Simulation summary

Co₃Ni (Pm3̄m, cubic), at a pressure of 4.5 GPa / DFT-PBEsol / DOS within ~0.2 eV of EF 1.070 states/eV per atom / average band velocity magnitude at EF 2.934 10⁵ m/s / degree of spin polarisation around EF -71.80 % / largest atomic spin magnetic moment 1.635 Bohr magnetons
NaCl-type gallium(II) telluride / PBEsol+SOC / DOS within ~0.2 eV of EF 0.388 states/eV per atom / average band velocity magnitude at EF 11.68 10⁵ m/s
Ba₄ZnIn (P4/mmm, tetragonal), at the lattice parameters of Sr₄ZnIn / DFT-PBEsol / DOS within ~0.2 eV of EF 0.862 states/eV per atom / ħω_p (directional average) 2.997 eV / ωp (basal plane) 3.534 eV / c-axis Drude plasma frequency 1.402 eV / bulk resistivity × MFP, directional mean 23.72 10⁻¹⁶ Ω m² / ab-plane ρ × λ 17.45 10⁻¹⁶ Ω m²
HfWCu₄ (F4̄3m, cubic) / DFT-PBEsol / DOS within ~0.2 eV of EF 1.251 states/eV per atom / degree of spin polarisation around EF 2.90 % / VRH shear modulus G 63.52 GPa / modulus of elasticity (Hill average) 171.1 GPa / elastic stiffness constant C11 269.3 GPa / elastic stiffness constant C12 144.4 GPa
HfZrInGa (P4mm, tetragonal) / TPSS / DOS within ~0.2 eV of EF 0.680 states/eV per atom / average band velocity magnitude at EF 4.174 10⁵ m/s
Ti3MoN2 (Imm2) / mBEEF (remark: doubtful: the average over energy may be far from the value at the Fermi level itself, and can even change the other way) / DOS within ~0.2 eV of EF 0.666 states/eV per atom
YZrCu₂ (Amm2, orthorhombic), at the lattice parameters of YZrPd₂ / HISS / DOS within ~0.2 eV of EF 0.641 states/eV per atom / average band velocity magnitude at EF 2.953 10⁵ m/s
TiZnBi (I4/mmm, tetragonal) / mBEEF / DOS within ~0.2 eV of EF 0.568 states/eV per atom